{"compound": "tetragonal ErGeS", "space_group": "#129", "method": "DFT-r2SCAN", "DOS near EF (about ±0.2 eV) [states/eV per atom]": 0.441, "spin polarization around the Fermi energy [%]": -46.22, "maximum spin magnetic moment on a single atom [Bohr magnetons]": 2.875}
{"compound": "rhombohedral MoCu2Br6", "space_group": "#148", "method": "rVV10", "net magnetic moment μ [Bohr magnetons per atom]": 0.2}
{"compound": "cubic CuBC4N4", "space_group": "#215", "system": "-3% [001] uniaxial strain", "method": "MACE-MPA-0 (machine-learned potential)", "ΔE vs. the undeformed cell [meV per atom]": 0.333, "stress along the uniaxial loading direction (positive for tension) [GPa]": -0.222}
{"compound": "monoclinic V2CAsP", "space_group": "#10", "method": "BEEF-vdW", "DOS near EF (about ±0.4 eV) [states/eV per atom]": 0.488}